DFT results

| crystal | system | functional | remark | Hf 4f7/2 chemical shift referenced to the substrate's own Hf 4f7/2 line [eV] |
|---|---|---|---|---|
| hydroxyl-covered monoclinic HfO₂(-111) with OH densities of 2.3 nm⁻² (terminal) and 2.3 nm⁻² (bridging) | surface Hf atom (bonded to 6 O, and to O of the adsorbate; 1.8 Å below the adsorbate-free surface's top heavy atom; one of 2 alike) beside reacted BuPO3H2 (split into C4H10O3P (on Hf) and H (on O)), θ = 0.76 nm⁻² | HSE06 ΔSCF on r2SCAN+rVV10 geometries | its lab check passed, but had no case like this; other products may be lower; less sure for a transition metal in a compound | 0.13 |